First-principles data

[TASK on r2SCAN geometries] heavily Ti-doped ZnO (P6₃mc) at a doping level of 8.8×10²⁰ cm⁻³ (2.08% of Zn replaced), periodic neutral impurities, r2SCAN lattice of the undoped host, spin-orbit coupling neglected (remark: not checked against measurements): rigid-band EF − E_CBM of the pure host at equal electron concentration = 1.400 eV, density of states at the Fermi energy for a rigid-band model of the pristine host with equal electron density = 2.5e+21 per eV per cm³
[r2SCAN] amorphous oxide with a metal composition of In:Ga:Zn = 4:2:3, In atom (bonded to 5 O; 3.51 Å from the defect) at an O vacancy holding one H (charge +1; as H on metal; the missing O was bonded to 2 In and 1 Zn; nearest metals In at 2.0 Å, Zn at 2.1 Å, In at 2.1 Å, Ga at 3.5 Å and In at 3.5 Å) (remark: such values missed their lab check, which had only other elements; a learned potential made the glass): ¹¹⁵In NMR quadrupolar coupling parameter C_Q = 279 MHz, asymmetry parameter of the nuclear quadrupole interaction = 0.67